Calculated properties

| compound | symmetry | functional | remark | effective mass of electrons [m0] |
|---|---|---|---|---|
| CsAsN2 | Fd-3m | DFT (LDA) | doubtful: the gap is so narrow that the bands may be inverted | 0.21 |
| Zn6S2Te3Se | Cm | EV93 | - | 0.19 |
| Cs2KRbCa4Sb4 | I4mm | optB88-vdW | doubtful | 0.24 |
| CaAg2SiSe2S2 | C2 | DFT-r2SCAN | - | 0.25 |
| Sc2GaCu3O6 | C2/m | DFT-PBEsol | doubtful: it relaxed to a cell whose proportions differ from the given one's by over 8% | 0.68 |
| MgScIrSi | F-43m | MS0 | - | 0.30 |
| LiAgAlGaS4 | I-4 | DFT-r2SCAN | - | 0.30 |
| HfZr2O6 | P-31m | DFT-r2SCAN | doubtful | 1.11 |
| Sr2SnS4 | P2_1/m | DFT-PBEsol | - | 0.38 |
| Sc2YN3 | Pmmn | LMBJ | doubtful | 0.31 |
| BeMgCd2TeSe3 | Cm | DFT-r2SCAN | - | 0.17 |
| RbLiZrF6 | P312 | DFT-HSE06 | doubtful | 5.58 |
| BaPb2S3 | Immm | DFT-r2SCAN | doubtful | 0.28 |
| Li2TlGaTe4 | I-4 | DFT-r2SCAN | doubtful | 0.49 |
| MgAg2SiS4 | P-42m | MVS | - | 0.38 |
| Hf2ZrSSe5 | P3m1 | HSE06+D3(BJ) | - | 0.45 |